Relaxed structures from a DFT study of these cases:
- S on N's site with added H near the interface of Al2O3 on GaN(0001)
- S on N's site near the interface of Al2O3 on GaN(0001)

They can include metastable forms and reference structures, such as a clean host or a free molecule. Learned potentials proposed many of the starting structures, and made any amorphous part.

A periodic cell (Al52Ga75H5N74O79S, charge +2), relaxed in r2SCAN:
286
Lattice="11.4785 0 0 -0.4415 11.47 0 -0.3313 -0.3754 23.6772" pbc="T T T"
N 7.855 5.498 0.04
N 0.794 10.093 0.025
N 8.739 2.456 0.102
N 2.529 4.005 0.075
N 10.951 4.79 0.134
N 4.753 6.266 0.144
N 6.962 8.555 0.145
N 6.539 0.173 0.217
N 0.333 1.686 0.173
N 1.684 7.065 0.25
N 3.908 9.37 0.17
N 10.037 7.835 0.287
N 9.154 10.889 0.277
Ga 5.16 1.482 0.65
Ga 2.161 2.182 0.659
Ga 10.471 2.998 0.733
Ga 7.353 3.735 0.65
Ga 4.328 4.47 0.711
Ga 2.546 10.625 0.72
Ga 8.296 0.729 0.83
Ga 1.234 5.245 0.77
Ga 9.561 6.016 0.774
Ga 6.55 6.755 0.752
Ga 3.496 7.58 0.776
Ga 0.334 8.369 0.798
Ga 5.67 9.831 0.804
Ga 10.964 11.335 0.777
Ga 8.677 9.09 0.87
N 2.113 2.179 2.638
N 5.186 1.44 2.651
N 10.503 2.967 2.721
N 7.401 3.728 2.663
N 4.332 4.492 2.68
N 6.527 6.792 2.721
N 3.457 7.572 2.719
N 0.341 8.35 2.738
N 5.653 9.858 2.748
N 2.541 10.617 2.695
N 10.951 11.379 2.728
N 8.288 0.691 2.763
N 1.24 5.268 2.77
N 9.603 6.026 2.76
N 8.72 9.095 2.8
Ga 10.926 4.751 3.219
Ga 6.507 0.184 3.347
Ga 3.441 0.924 3.321
Ga 0.366 1.687 3.335
Ga 8.712 2.476 3.346
Ga 5.649 3.206 3.31
Ga 2.598 3.93 3.266
Ga 7.816 5.496 3.335
Ga 4.761 6.274 3.332
Ga 1.691 7.111 3.304
Ga 3.879 9.365 3.347
Ga 10.057 7.825 3.367
Ga 6.954 8.572 3.389
Ga 0.797 10.125 3.383
Ga 9.177 10.887 3.381
N 2.6 3.925 5.235
N 6.512 0.174 5.301
N 3.426 0.926 5.29
N 0.36 1.678 5.306
N 8.719 2.45 5.308
N 5.654 3.209 5.28
N 7.805 5.511 5.295
N 4.735 6.283 5.3
N 1.68 7.109 5.261
N 10.06 7.824 5.33
N 6.964 8.583 5.339
N 3.872 9.36 5.306
N 0.785 10.103 5.334
N 9.186 10.884 5.336
N 10.912 4.737 5.4
Ga 1.369 5.292 5.574
Ga 5.187 1.435 5.94
Ga 7.403 3.725 5.95
Ga 4.349 4.483 5.913
Ga 6.494 6.804 5.943
Ga 3.447 7.589 5.94
Ga 5.635 9.87 5.948
Ga 8.269 0.657 5.953
Ga 2.115 2.176 5.968
Ga 10.465 2.825 5.968
Ga 9.483 6.117 5.95
Ga 0.339 8.334 5.983
Ga 8.731 9.11 5.972
Ga 2.549 10.622 5.964
Ga 10.951 11.366 5.989
H 11.053 4.817 6.415
N -0.086 -0.076 7.944
N 8.285 0.643 7.904
N 5.18 1.438 7.891
N 2.112 2.146 7.933
N 10.483 2.917 7.933
N 7.436 3.73 7.898
N 4.363 4.489 7.863
S 1.211 5.255 7.905
N 9.547 6.03 7.906
N 6.511 6.818 7.887
N 3.45 7.603 7.894
N 0.327 8.36 7.939
N 8.765 9.082 7.921
N 5.646 9.882 7.894
N 2.535 10.605 7.916
Ga 5.68 3.205 8.512
Ga 4.755 6.296 8.508
Ga 6.977 8.615 8.523
Ga 3.9 9.386 8.549
Ga 6.514 0.188 8.562
Ga 3.444 0.879 8.594
Ga 8.706 2.399 8.559
Ga 7.777 5.535 8.573
Ga 10.057 7.793 8.61
Ga 0.776 10.131 8.626
Ga 9.191 10.87 8.588
Ga 0.349 1.668 8.659
Ga 2.776 3.78 8.65
Ga 10.611 4.666 8.725
Ga 1.736 7.323 8.692
N 5.639 3.248 10.43
N 4.775 6.316 10.424
N 6.988 8.662 10.45
N 6.49 0.243 10.503
N 3.404 0.916 10.543
N 8.743 2.439 10.488
N 7.808 5.53 10.528
N 3.858 9.372 10.484
N 9.219 10.88 10.528
N 0.351 1.634 10.643
N 2.623 3.954 10.554
N 10.845 4.728 10.617
N 1.702 7.051 10.607
N 10.071 7.743 10.553
N 0.801 10.019 10.583
Ga 1.228 5.213 11.012
Ga 7.398 3.711 11.07
Ga 4.407 4.554 11.114
Ga 6.508 6.872 11.095
Ga 3.511 7.595 11.132
Ga 8.768 9.107 11.112
Ga 5.638 9.921 11.082
Ga 8.277 0.653 11.198
Ga 5.155 1.513 11.18
Ga 10.466 2.89 11.207
Ga 2.541 10.604 11.226
Ga 2.132 2.184 11.258
Ga 9.511 6.034 11.331
Ga 0.324 8.253 11.306
Ga -0.514 11.263 11.321
H 8.313 0.589 12.727
O 1.095 5.035 12.834
O 6.59 7.399 12.847
O 4.791 1.948 12.937
O 7.322 3.362 12.881
O 4.804 4.79 12.933
O 3.894 7.511 12.915
O 9.08 8.96 12.931
O 5.332 10.005 12.887
O 1.827 2.455 13.072
O 10.389 2.994 13.112
O -0.247 10.707 13.104
O 2.554 10.834 13.096
O 9.023 6.13 13.158
O 0.223 7.852 13.182
Al 8.143 7.682 13.696
Al 5.607 3.303 13.763
Al 0.501 3.604 13.822
Al 5.304 8.397 13.835
Al 8.713 2.904 13.922
Al 4.046 6.067 13.943
Al 0.847 6.379 13.958
Al 4.161 10.906 13.955
Al 10.568 9.205 14.104
Al 1.133 11.141 14.327
Al 2.834 2.405 14.559
O 8.653 1.324 14.758
O -0.283 5.224 14.83
O 2.439 6.187 14.764
Al 9.341 5.739 14.943
O 6.967 8.632 14.87
O 5.536 0.487 15.014
O 4.122 3.601 14.997
O 4.254 9.433 14.985
O 5.09 6.867 15.082
O 9.646 7.63 15.111
O 3.049 0.737 15.217
O 0.421 0.787 15.194
O 6.667 2.981 15.229
O 8.981 4.022 15.206
O 0.706 9.62 15.237
O 9.44 10.251 15.232
Al 10.146 0.508 15.387
O 1.359 3.155 15.38
Al 7.027 1.173 15.605
O 7.534 5.952 15.664
Al 7.958 9.652 15.965
Al 6.507 7.326 16.151
Al 7.458 4.23 16.303
Al 4.504 0.847 16.508
Al 2.433 6.504 16.511
Al -0.144 5.08 16.641
O 7.25 11.104 16.576
Al 0.62 1.988 16.655
Al 4.339 3.97 16.731
Al 4.076 9.17 16.676
O 10.322 1.465 16.851
O 0.746 6.535 16.865
O 2.598 8.224 16.852
Al 0.975 9.084 16.893
O 9.741 5.831 16.966
Al 9.619 7.616 17.037
O 7.969 8.278 17.098
O 6.143 1.456 17.215
O 3.801 2.373 17.27
O 5.915 4.535 17.367
O 3.219 5.216 17.422
O 5.33 8.066 17.364
O 10.763 8.908 17.44
O 0.006 3.577 17.525
O 3.978 10.765 17.469
O 8.497 3.833 17.785
Al 9.542 2.466 18.042
Al 7.135 0.383 18.095
O 1.515 1.41 18.133
O 1.553 9.856 18.473
Al 9.058 5.368 18.706
O 8.485 1.197 18.774
Al 3.272 2.318 18.954
O 9.693 7.222 19.011
Al 5.069 7.683 19.074
Al 10.27 9.32 19.117
Al 1.531 -0.02 19.206
Al 5.884 4.64 19.195
O 5.903 10.801 19.26
O -0.631 11.033 19.304
Al 0.302 3.474 19.395
O 2.127 3.681 19.373
Al 2.918 5.326 19.374
O 4.64 6.016 19.435
O 1.661 6.647 19.449
O 3.744 8.819 19.438
O 8.682 10.132 19.367
Al 4.091 10.661 19.364
O 10.555 2.206 19.51
O 10.695 4.962 19.481
O 3.39 0.609 19.607
Al 1.939 8.45 19.647
Al 9.86 0.508 19.682
O 4.796 3.272 19.66
O 7.526 5.214 19.707
Al -0.2 6.675 19.826
O 6.503 8.095 19.938
Al 7.11 9.691 19.863
O 0.108 8.513 20.083
O 1.576 -0.278 21.136
O 6.728 2.081 21.335
O 0.526 3.617 21.327
O 3.029 5.149 21.304
O 3.982 10.631 21.325
O 9.327 0.635 21.417
Al 5.234 2.934 21.527
O 5.802 4.764 21.527
O 2.035 8.648 21.471
O 3.405 2.29 21.559
O 8.956 3.862 21.588
Al 7.595 5.132 21.631
O 10.79 6.329 21.573
O 7.235 9.762 21.637
Al 3.165 0.461 21.657
O 8.018 6.917 21.729
O 4.832 7.647 21.738
O 10.022 9.265 21.744
Al 0.472 9.593 21.749
Al 2.232 3.645 21.845
Al 8.344 2.132 21.881
Al 10.601 4.527 21.902
Al 6.63 8.071 21.876
Al 4.478 5.9 21.951
Al 3.665 9.008 21.987
Al 9.622 7.532 22.132
Al 8.759 10.48 22.13
H -0.03 1.286 22.828
H 6.243 -0.232 22.872
H 1.346 6.709 22.905
N 3.095 0.507 23.638
N 5.266 2.859 23.638

A periodic cell (Al52Ga75H5N74O79S, charge +2), relaxed in r2SCAN:
286
Lattice="11.4785 0 0 -0.4415 11.47 0 -0.3313 -0.3754 23.6772" pbc="T T T"
N 7.857 5.497 0.029
N 0.795 10.089 0.025
N 8.737 2.455 0.094
N 2.529 4.005 0.073
N 10.95 4.788 0.114
N 4.756 6.265 0.148
N 6.966 8.553 0.147
N 6.545 0.17 0.219
N 0.338 1.683 0.167
N 1.686 7.064 0.242
N 3.912 9.366 0.174
N 10.042 7.836 0.281
N 9.157 10.888 0.28
Ga 5.169 1.482 0.642
Ga 2.161 2.186 0.662
Ga 10.473 3.002 0.728
Ga 7.359 3.737 0.651
Ga 4.326 4.469 0.712
Ga 2.548 10.62 0.716
Ga 8.303 0.731 0.833
Ga 1.223 5.245 0.771
Ga 9.569 6.01 0.774
Ga 6.557 6.751 0.754
Ga 3.492 7.574 0.782
Ga 0.338 8.362 0.804
Ga 5.674 9.828 0.808
Ga 10.968 11.334 0.776
Ga 8.685 9.085 0.873
N 5.2 1.441 2.645
N 2.118 2.184 2.648
N 10.501 2.958 2.689
N 7.407 3.728 2.665
N 4.334 4.492 2.682
N 1.23 5.265 2.739
N 9.604 6.023 2.731
N 6.533 6.788 2.724
N 3.454 7.565 2.727
N 0.348 8.341 2.745
N 2.544 10.61 2.691
N 10.956 11.373 2.728
N 8.294 0.688 2.768
N 8.728 9.089 2.804
N 5.656 9.855 2.753
Ga 6.517 0.182 3.344
Ga 3.454 0.917 3.283
Ga 0.35 1.693 3.315
Ga 8.729 2.478 3.345
Ga 5.655 3.211 3.303
Ga 2.582 3.962 3.258
Ga 10.912 4.739 3.309
Ga 7.838 5.499 3.34
Ga 4.769 6.274 3.331
Ga 1.686 7.08 3.316
Ga 3.88 9.355 3.345
Ga 10.061 7.802 3.37
Ga 6.961 8.567 3.387
Ga 0.798 10.115 3.378
Ga 9.183 10.88 3.379
N 2.583 3.958 5.239
N 6.528 0.177 5.305
N 3.46 0.904 5.266
N 0.36 1.691 5.304
N 8.75 2.459 5.317
N 5.657 3.217 5.281
N 10.915 4.729 5.281
N 7.85 5.513 5.305
N 4.758 6.286 5.303
N 1.677 7.074 5.278
N 10.072 7.796 5.338
N 6.973 8.583 5.339
N 3.875 9.351 5.31
N 0.786 10.106 5.338
N 9.194 10.874 5.341
Ga 1.234 5.257 5.625
Ga 2.153 2.166 5.795
Ga 8.295 0.669 5.942
Ga 5.208 1.443 5.92
Ga 7.421 3.733 5.931
Ga 4.34 4.496 5.895
Ga 9.608 6.017 5.95
Ga 6.532 6.795 5.934
Ga 3.44 7.568 5.929
Ga 5.644 9.866 5.936
Ga 2.551 10.61 5.944
Ga 11.392 -0.088 5.975
Ga 10.507 2.95 5.954
Ga 0.346 8.322 5.969
Ga 8.75 9.082 5.961
H 1.275 2.879 7.618
N -0.101 -0.103 7.947
N 8.281 0.648 7.904
N 5.152 1.461 7.884
N 2.044 2.252 7.89
N 7.448 3.734 7.892
N 4.396 4.513 7.857
S 1.222 5.255 7.937
N 9.564 6.021 7.918
N 6.525 6.825 7.886
N 3.451 7.614 7.895
N 0.332 8.356 7.939
N 8.764 9.071 7.918
N 5.642 9.892 7.89
N 2.518 10.633 7.91
N 10.51 2.903 7.952
Ga 8.708 2.407 8.549
Ga 5.7 3.224 8.505
Ga 4.775 6.324 8.505
Ga 6.977 8.618 8.516
Ga 3.899 9.392 8.539
Ga 6.511 0.196 8.551
Ga 3.476 0.852 8.608
Ga 7.795 5.543 8.564
Ga 10.06 7.783 8.604
Ga 0.766 10.115 8.628
Ga 9.164 10.846 8.583
Ga 2.852 3.869 8.708
Ga 10.629 4.667 8.714
Ga 1.741 7.329 8.696
Ga 0.214 1.572 8.765
N 5.639 3.261 10.425
N 4.776 6.327 10.425
N 6.983 8.673 10.446
N 6.479 0.254 10.492
N 3.385 0.939 10.525
N 8.742 2.443 10.486
N 7.808 5.537 10.527
N 3.85 9.387 10.477
N 9.212 10.883 10.528
N 2.633 3.966 10.588
N 10.846 4.73 10.623
N 1.704 7.059 10.614
N 10.07 7.748 10.555
N 0.793 10.024 10.586
N 0.336 1.628 10.692
Ga 1.219 5.226 11.027
Ga 7.401 3.72 11.068
Ga 4.426 4.572 11.137
Ga 6.513 6.883 11.093
Ga 3.511 7.607 11.132
Ga 8.763 9.106 11.114
Ga 5.634 9.931 11.079
Ga 8.269 0.659 11.194
Ga 5.158 1.529 11.172
Ga 10.45 2.912 11.231
Ga 2.531 10.608 11.225
Ga 2.127 2.198 11.278
Ga 9.511 6.037 11.333
Ga 0.319 8.252 11.313
Ga -0.531 11.245 11.35
H 8.292 0.584 12.723
O 1.095 5.037 12.845
O 6.59 7.411 12.845
O 4.785 1.953 12.922
O 7.316 3.361 12.877
O 3.894 7.525 12.915
O 9.081 8.963 12.932
O 5.325 10.019 12.884
O 4.809 4.799 12.951
O 1.822 2.458 13.083
O 10.381 3 13.127
O -0.25 10.7 13.118
O 2.55 10.85 13.086
O 9.021 6.134 13.161
O 0.223 7.851 13.188
Al 8.141 7.686 13.699
Al 5.603 3.299 13.77
Al 0.492 3.614 13.839
Al 5.307 8.412 13.838
Al 8.696 2.909 13.936
Al 4.047 6.086 13.947
Al 0.847 6.383 13.97
Al 4.154 10.92 13.957
Al 10.564 9.198 14.119
Al 1.132 11.141 14.337
Al 2.824 2.403 14.575
O 8.651 1.321 14.755
O -0.283 5.223 14.837
O 2.443 6.192 14.767
O 6.968 8.642 14.869
O 5.533 0.502 15.01
O 4.127 3.582 15.002
Al 9.339 5.745 14.95
O 4.252 9.446 14.985
O 5.093 6.884 15.081
O 9.649 7.637 15.112
O 3.049 0.728 15.212
O 0.419 0.789 15.196
O 6.68 2.982 15.223
O 8.98 4.028 15.213
O 0.707 9.619 15.241
O 9.439 10.254 15.237
Al 10.145 0.51 15.389
O 1.357 3.155 15.389
Al 7.029 1.172 15.61
O 7.53 5.957 15.662
Al 7.957 9.657 15.971
Al 6.508 7.334 16.154
Al 7.457 4.236 16.309
Al 4.506 0.849 16.514
Al 2.433 6.507 16.516
O 7.245 11.108 16.579
Al 0.614 1.989 16.664
Al 4.337 3.966 16.737
Al -0.148 5.085 16.652
Al 4.076 9.175 16.677
O 2.6 8.227 16.85
O 10.316 1.468 16.85
O 0.743 6.543 16.858
Al 0.975 9.085 16.9
O 9.736 5.837 16.964
Al 9.619 7.621 17.047
O 7.967 8.279 17.096
O 6.144 1.461 17.215
O 3.796 2.369 17.272
O 5.915 4.533 17.367
O 3.218 5.216 17.417
O 5.331 8.072 17.363
O 10.762 8.916 17.443
O 0.002 3.577 17.524
O 3.981 10.768 17.47
O 8.497 3.837 17.787
Al 9.542 2.472 18.046
Al 7.133 0.388 18.101
O 1.509 1.406 18.133
O 1.555 9.858 18.474
Al 9.055 5.373 18.71
O 8.484 1.203 18.776
Al 3.277 2.321 18.964
O 9.694 7.227 19.008
Al 5.07 7.686 19.076
Al 10.269 9.323 19.125
Al 1.531 -0.019 19.211
Al 5.884 4.644 19.201
O 5.902 10.805 19.263
O -0.631 11.034 19.31
Al 0.305 3.477 19.397
O 2.128 3.684 19.362
Al 2.92 5.327 19.377
O 4.64 6.019 19.426
O 1.664 6.649 19.443
O 3.745 8.821 19.434
O 8.678 10.136 19.356
Al 4.091 10.662 19.369
O 10.557 2.208 19.509
O 10.699 4.968 19.466
O 3.39 0.609 19.605
Al 9.86 0.51 19.683
O 4.795 3.275 19.656
O 7.525 5.222 19.704
Al 1.942 8.452 19.65
Al -0.198 6.677 19.825
O 6.505 8.099 19.937
Al 7.111 9.695 19.866
O 0.112 8.513 20.081
O 1.579 -0.279 21.138
O 6.725 2.079 21.325
O 0.529 3.623 21.317
O 3.033 5.148 21.301
O 3.981 10.63 21.326
O 9.324 0.634 21.415
Al 5.235 2.936 21.53
O 5.8 4.766 21.517
O 2.038 8.648 21.471
O 3.403 2.291 21.552
O 8.954 3.86 21.574
Al 7.596 5.133 21.636
O 10.788 6.328 21.564
O 7.237 9.763 21.638
Al 3.165 0.461 21.662
O 8.02 6.92 21.725
O 4.834 7.646 21.736
O 10.022 9.268 21.735
Al 0.474 9.592 21.753
Al 8.34 2.133 21.878
Al 2.232 3.647 21.85
Al 10.6 4.526 21.899
Al 6.633 8.072 21.88
Al 4.479 5.9 21.958
Al 3.668 9.007 21.992
Al 9.624 7.533 22.131
Al 8.761 10.481 22.135
H -0.016 1.279 22.823
H 6.253 -0.24 22.875
H 1.349 6.714 22.898
N 3.098 0.507 23.642
N 5.268 2.861 23.634

A periodic cell (Al52Ga75H5N74O79S, charge +2), relaxed in r2SCAN:
286
Lattice="11.4785 0 0 -0.4415 11.47 0 -0.3313 -0.3754 23.6772" pbc="T T T"
N 7.849 5.504 0.015
N 0.798 10.089 0.017
N 8.736 2.46 0.103
N 2.531 4.007 0.055
N 10.947 4.79 0.122
N 4.752 6.267 0.143
N 6.964 8.556 0.142
N 6.533 0.17 0.204
N 0.334 1.689 0.179
N 1.688 7.072 0.227
N 3.909 9.37 0.171
N 10.042 7.845 0.269
N 9.156 10.885 0.261
Ga 5.161 1.483 0.645
Ga 2.172 2.191 0.641
Ga 7.341 3.747 0.625
Ga 10.47 3.007 0.734
Ga 4.32 4.474 0.71
Ga 1.238 5.252 0.744
Ga 9.556 6.026 0.749
Ga 6.549 6.757 0.75
Ga 2.548 10.626 0.718
Ga 8.292 0.717 0.8
Ga 3.493 7.579 0.779
Ga 0.338 8.364 0.797
Ga 5.67 9.828 0.804
Ga 10.965 11.325 0.754
Ga 8.681 9.086 0.865
N 5.192 1.443 2.647
N 2.137 2.191 2.619
N 7.373 3.75 2.635
N 8.278 0.667 2.734
N 4.319 4.498 2.68
N 1.249 5.277 2.71
N 9.582 6.049 2.703
N 6.525 6.793 2.719
N 3.454 7.572 2.722
N 0.346 8.341 2.739
N 5.65 9.854 2.747
N 2.542 10.621 2.695
N 10.954 11.356 2.706
N 10.497 2.963 2.752
N 8.722 9.097 2.796
Ga 10.93 4.818 3.221
Ga 6.501 0.176 3.344
Ga 3.449 0.926 3.32
Ga 0.411 1.649 3.252
Ga 8.641 2.463 3.251
Ga 5.631 3.217 3.307
Ga 2.577 3.957 3.276
Ga 7.828 5.509 3.334
Ga 4.762 6.277 3.334
Ga 1.691 7.089 3.316
Ga 3.876 9.361 3.348
Ga 10.055 7.819 3.37
Ga 6.956 8.571 3.387
Ga 0.802 10.11 3.383
Ga 9.18 10.883 3.372
N 8.683 2.449 5.248
N 2.565 3.953 5.247
N 10.915 4.78 5.218
N 6.521 0.178 5.3
N 3.426 0.935 5.291
N 0.374 1.678 5.262
Ga 10.475 2.953 5.292
N 5.647 3.221 5.279
N 7.849 5.515 5.298
N 4.753 6.285 5.302
N 1.673 7.078 5.274
N 10.069 7.8 5.335
N 6.973 8.585 5.336
N 3.871 9.356 5.308
N 0.783 10.114 5.337
N 9.194 10.883 5.331
Ga 1.24 5.263 5.638
Ga 8.287 0.659 5.944
Ga 5.193 1.442 5.935
Ga 7.401 3.745 5.935
Ga 4.325 4.495 5.908
Ga 6.525 6.798 5.937
Ga 3.44 7.573 5.935
Ga 5.64 9.865 5.942
Ga 11.389 -0.085 5.992
Ga 2.119 2.197 5.965
Ga 9.595 6.028 5.957
Ga 0.346 8.33 5.974
Ga 8.749 9.09 5.965
Ga 2.552 10.624 5.963
H 10.802 3.028 7.245
N 8.304 0.655 7.896
N 5.194 1.442 7.888
N 2.118 2.144 7.941
N 7.453 3.731 7.889
N 4.365 4.489 7.864
S 1.202 5.243 7.932
N 9.561 6.033 7.922
N 6.523 6.818 7.885
N 3.457 7.601 7.894
N 0.338 8.358 7.94
N 8.776 9.092 7.918
N 5.657 9.883 7.89
N 2.546 10.608 7.918
N -0.069 -0.066 7.953
N 10.532 2.928 8.216
Ga 5.69 3.213 8.505
Ga 4.766 6.298 8.504
Ga 6.988 8.616 8.517
Ga 3.91 9.383 8.544
Ga 6.527 0.188 8.553
Ga 3.463 0.88 8.593
Ga 8.689 2.399 8.579
Ga 7.792 5.541 8.571
Ga 10.065 7.804 8.608
Ga 0.79 10.122 8.626
Ga 9.204 10.874 8.59
Ga 2.782 3.783 8.664
Ga 1.746 7.316 8.692
Ga 0.42 1.614 8.76
Ga 10.64 4.758 8.809
N 5.658 3.254 10.425
N 4.788 6.317 10.422
N 7.001 8.665 10.446
N 6.51 0.243 10.493
N 3.422 0.919 10.545
N 8.756 2.442 10.505
N 7.824 5.535 10.531
N 3.871 9.374 10.482
N 9.235 10.886 10.532
N 2.637 3.951 10.571
N 1.716 7.053 10.612
N 10.082 7.75 10.557
N 0.814 10.02 10.587
N 0.38 1.623 10.712
N 10.861 4.751 10.69
Ga 1.253 5.219 11.046
Ga 7.411 3.72 11.079
Ga 4.425 4.557 11.117
Ga 6.52 6.877 11.091
Ga 3.524 7.597 11.13
Ga 8.779 9.112 11.113
Ga 5.651 9.923 11.078
Ga 8.289 0.653 11.206
Ga 5.18 1.514 11.171
Ga 10.481 2.896 11.232
Ga 2.556 10.606 11.228
Ga 2.168 2.184 11.301
Ga 0.336 8.253 11.31
Ga -0.502 11.253 11.346
Ga 9.517 6.05 11.36
H 8.314 0.575 12.735
O 6.595 7.408 12.844
O 4.827 1.939 12.927
O 7.334 3.373 12.889
O 4.81 4.788 12.939
O 1.136 5.035 12.865
O 3.897 7.51 12.916
O 9.088 8.963 12.934
O 5.34 10.006 12.884
O 1.846 2.462 13.107
O 10.4 2.995 13.134
O -0.238 10.699 13.119
O 2.562 10.846 13.099
O 9.016 6.139 13.175
O 0.23 7.849 13.188
Al 8.143 7.692 13.7
Al 5.614 3.301 13.765
Al 0.509 3.613 13.841
Al 5.308 8.397 13.834
Al 8.718 2.911 13.935
Al 4.05 6.068 13.948
Al 0.859 6.385 13.975
Al 4.173 10.909 13.95
Al 10.574 9.202 14.115
Al 1.142 11.146 14.337
Al 2.824 2.413 14.605
O 8.656 1.326 14.762
O -0.28 5.23 14.834
O 2.451 6.198 14.781
O 6.973 8.637 14.872
O 5.536 0.489 15.018
O 4.129 3.599 15.005
Al 9.342 5.748 14.956
O 4.257 9.434 14.981
O 5.101 6.871 15.078
O 9.656 7.638 15.119
O 3.045 0.74 15.234
O 0.422 0.794 15.196
O 6.674 2.983 15.232
O 8.989 4.027 15.219
O 0.715 9.626 15.246
O 9.443 10.253 15.237
Al 10.147 0.508 15.389
O 1.352 3.167 15.41
Al 7.029 1.175 15.609
O 7.538 5.955 15.672
Al 7.961 9.656 15.971
Al 6.511 7.33 16.153
Al 7.462 4.233 16.311
Al 4.506 0.844 16.513
Al 2.433 6.502 16.528
Al -0.147 5.07 16.645
O 7.252 11.109 16.579
Al 0.612 1.982 16.668
Al 4.348 3.969 16.739
Al 4.077 9.169 16.672
O 10.32 1.45 16.862
O 0.749 6.516 16.883
O 2.597 8.225 16.86
Al 0.982 9.1 16.903
O 9.743 5.836 16.971
Al 9.625 7.621 17.044
O 7.973 8.281 17.102
O 6.142 1.458 17.218
O 3.8 2.373 17.271
O 5.922 4.536 17.373
O 3.227 5.214 17.428
O 5.332 8.066 17.361
O 10.771 8.912 17.447
O -0.019 3.566 17.533
O 3.981 10.762 17.468
O 8.5 3.835 17.791
Al 9.552 2.473 18.046
Al 7.138 0.39 18.098
O 1.513 1.412 18.141
O 1.561 9.864 18.479
Al 9.06 5.372 18.709
O 8.485 1.206 18.778
Al 3.274 2.319 18.958
O 9.699 7.228 19.015
Al 5.072 7.684 19.072
Al 10.272 9.319 19.126
Al 1.532 -0.018 19.214
Al 5.887 4.644 19.203
O 5.905 10.803 19.258
O -0.629 11.032 19.311
Al 0.302 3.473 19.401
O 2.126 3.683 19.371
Al 2.924 5.326 19.374
O 4.644 6.019 19.434
O 1.67 6.648 19.449
O 3.75 8.819 19.435
O 8.682 10.136 19.362
Al 4.094 10.66 19.362
O 10.558 2.204 19.517
O 10.698 4.964 19.481
O 3.395 0.608 19.604
Al 1.948 8.45 19.647
Al 9.861 0.509 19.68
O 4.796 3.274 19.655
O 7.529 5.222 19.705
Al -0.19 6.675 19.822
O 6.507 8.095 19.933
Al 7.111 9.691 19.857
O 0.119 8.512 20.08
O 1.581 -0.277 21.137
O 6.727 2.082 21.336
O 0.527 3.616 21.323
O 3.034 5.149 21.298
O 3.987 10.63 21.322
O 9.326 0.637 21.416
O 3.405 2.288 21.546
Al 5.232 2.935 21.523
O 5.801 4.765 21.514
O 2.043 8.649 21.469
O 8.954 3.862 21.579
Al 7.595 5.138 21.626
O 10.795 6.329 21.567
O 7.234 9.763 21.631
Al 3.171 0.46 21.653
O 8.022 6.923 21.72
O 4.836 7.648 21.737
O 10.027 9.271 21.724
Al 0.479 9.592 21.744
Al 2.235 3.645 21.832
Al 8.345 2.136 21.876
Al 10.6 4.528 21.893
Al 6.634 8.073 21.873
Al 4.48 5.902 21.951
Al 3.671 9.008 21.989
Al 9.628 7.538 22.117
Al 8.761 10.478 22.116
H -0.036 1.299 22.834
H 6.224 -0.241 22.859
H 1.355 6.734 22.884
N 3.098 0.506 23.632
N 5.257 2.862 23.628
